Calculated properties

At the HSE06 hybrid DFT level, substitutional Ge on the W site in freestanding 2H-WSe$_{2}$ monolayer (remark: such sites, shapes and spins missed their lab check) shows a minimum Ge–Se distance for defect charge +1 of 2.56 Å, a Bader charge on Ge (q = +1) of 1.02 e, a minimum Ge–Se distance for defect charge 0 of 2.44 Å, a Bader charge on Ge (q = 0) of 0.91 e, a net spin magnetic moment (q = -1) of 1 μ_B and a minimum Ge–Se distance for defect charge -1 of 2.52 Å.